First-principles data

NaZnP (space group P-6m2)
functional: r2SCAN, of the electrons alone, at long wavelengths
index of refraction: 2.753
optical birefringence: 0.935

rhombohedral intermetallic UTc$_{2}$ (space group R-3m)
functional: r2SCAN, from the Fermi surface
direction-averaged plasma frequency: 3.58 eV

tetragonal ruthenium osmium germanide RuOsGe$_{3}$ (space group P-4c2)
functional: HSE
calculated band gap: 0.99 eV

trigonal intermetallic KPd$_{3}$Bi$_{4}$ (space group P-3m1)
functional: r²SCAN
net spin moment: 0.00 μB/atom

cubic NbTiSrKO$_{6}$ (space group F-43m)
functional: r2SCAN+rVV10
atomic volume: 12.3 Å3/atom

hexagonal sodium antimonide Na$_{2}$Sb (space group P-62m)
functional: r²SCAN
E$_{form}$: -0.51 eV/atom

orthorhombic sodium hydroxide (NaOH) (space group Pmn2$_{1}$)
functional: r²SCAN
theoretical density: 1.91 g/cm^3
measured: NaOH (Cmcm): density 2.03 g/cm³

monoclinic AlZnSbTe (space group Cm)
functional: r²SCAN
atomic volume: 29.1 Å3/atom